crystal; symmetry; case; method; remark; result
orthorhombic Ni5Ga3; Cmmm; -; PBE; -; bulk modulus 165 GPa
tetragonal PdAuZn2; I4/mmm; -; PBE; -; formation energy -0.38 eV/atom
antiperovskite Ca3SnO; Pm-3m; (110) surface; PBE; -; work function 1.90 eV
monoclinic Lu2O2(SeO3); P21/c; -; HSE06; -; formation energy -2.63 eV/atom
Rb2VNF5; I4/mmm; -; r2SCAN+U; -; largest atomic moment 1.25 μB
hexagonal K3Bi; P63/mmc; -; HSE06; -; calculated least direct gap 0.49 eV
cubic RbAl3Ge3; Pm-3n; -; r2SCAN+rVV10; -; volume 25.5 Å³/atom
orthorhombic Rb2AgPS4; Ibam; -; r2SCAN+rVV10; -; "density 3.32 g/cm³; energy above competing phases 84 meV/atom; cohesive energy 3.40 eV/atom"
FeTaO4; P21/c; -; r2SCAN+rVV10; -; "spin polarisation of a current along its best direction 0.0 %; largest altermagnetic splitting 0.00 eV; mean altermagnetic splitting 0.000 eV; lead of the best altermagnetic order over the best other -11.0 meV per magnetic atom"
monoclinic Rb2VO2(AsO4); P21; -; r2SCAN; -; magnetic moment 0.00 μB/atom
monoclinic Li4IrO5; C2/c; -; r2SCAN; -; volume 8.6 Å³/atom
pyrite-type MgTe2; -; -; a fit to the RPA's screening (on r2SCAN's bands); -; inverse range of the screening 1.17 Å⁻¹
hexagonal HfAuAl; P63mc; nonmagnetic calculation; r2SCAN; -; "density 12.13 g/cm³; cohesive energy 5.08 eV/atom; states at Fermi level 0.22 per eV per atom"
CaGeN2; I-42d; -; HSE06; -; volume 13.2 Å³/atom
tetragonal V5S4; I4/m; -; r2SCAN; the magnetic order is undecided; "largest atomic moment 0.05 μB; magnetisation 0.02 T; size of the spin polarisation at Fermi level 7 %"
La2Mn7O10; I-4m2; -; r2SCAN+U; -; calculated band gap 1.27 eV
tetragonal FeRh3; I4/mmm; -; r2SCAN; -; "density 11.21 g/cm³; energy above competing phases 22 meV/atom; states at Fermi level 0.85 per eV per atom"
NaSnP; P63mc; -; rev-vdW-DF2; -; "density 3.74 g/cm³; energy above competing phases -40 meV/atom"
orthorhombic CaNiGe; Pnma; nonmagnetic calculation; r2SCAN; -; "density 5.33 g/cm³; cohesive energy 4.08 eV/atom; states at Fermi level 0.63 per eV per atom"
triclinic Co3(PO4)2(OH)2; P-1; -; HSE06; -; band gap by HSE06 2.01 eV
rhombohedral Ca8Mn2Se3S7; R-3m; -; r2SCAN+rVV10; -; volume 22.5 Å³/atom
Ca5Rh6Ge6; Im-3m; -; r2SCAN; -; volume 19.1 Å³/atom
monoclinic SrBiMn2O6; P21/m; -; r2SCAN+U; -; volume 11.5 Å³/atom
monoclinic Sc2Cl3; C2/m; -; r2SCAN; -; "density 2.79 g/cm³; cohesive energy 4.40 eV/atom"